DFT results

A neutral Zn vacancy in La5ZnPb3 (space group P63/mcm) (36-atom cell) was studied in HSE, where its density of states within about 0.4 eV of the Fermi energy equals 0.809 states/eV per atom.
Within SOGGA, La3Bi2S (space group P-3m1) is found to have a density of states within about 0.4 eV of the Fermi energy of 0.389 states/eV per atom.
Within GGA-PBEsol, the Zn_Ga defect in Y2Ir3Ga (space group P63/mmc, hexagonal) (site fraction 1/6) is found to have a density of states within about 0.4 eV of the Fermi energy of 0.681 states/eV per atom.
Within MS-PBEl, Mg3Ir2RhSn3 (space group P-62m, hexagonal) is found to have a density of states within about 0.4 eV of the Fermi energy of 0.430 states/eV per atom.